{"formula": "LaYGeN2O2", "sg": "P3m1", "xc": "DD-r2SCANH", "calculated Eg (direct) [eV]": 3.343}
{"formula": "Ge6O", "sg": "P-31m", "xc": "GFN1-xTB (tight binding)", "remark": "doubtful", "mean atomic volume [Å³/atom]": 18.3}
{"formula": "NiSeO4", "sg": "Cmcm", "xc": "optPBE-vdW", "remark": "not the ground state", "magnetic moment per atom [μB per atom]": 0.33}
{"formula": "tetragonal ZrIr2Pd", "sg": "P4/mmm, No. 123", "xc": "DFT (PBEsol)", "elastic stiffness c13 [GPa]": 201.7, "elastic stiffness c33 [GPa]": 383.3, "elastic stiffness c44 [GPa]": 174.2, "ν_VRH": 0.273, "longitudinal wave speed cL in a polycrystal [km/s]": 5.342, "transverse wave speed cT in a polycrystalline solid [km/s]": 2.983}
{"formula": "monoclinic K2AlInSb2", "sg": "Cm, No. 8", "xc": "DFT (LDA)", "bulk modulus K [GPa]": 26}
{"formula": "rhombohedral FeZnPb2O6", "sg": "R3, No. 146", "case": "+3% uniaxial strain along [0001], other dimensions held", "xc": "vdW-DF-cx", "magnetic moment per atom [μB per atom]": 0.41}
{"formula": "triclinic C13H17Cl2N5O2Pt", "sg": "P-1, No. 2", "xc": "DFT (LDA)", "calculated Eg [eV]": 1.41}
{"formula": "tetragonal Co3Al2", "sg": "P4/mmm, No. 123", "xc": "MACE-MPA-0 (machine-learned potential)", "remark": "without LO-TO splitting", "highest phonon wavenumber at q = 0 (without LO–TO splitting) [1/cm]": 367}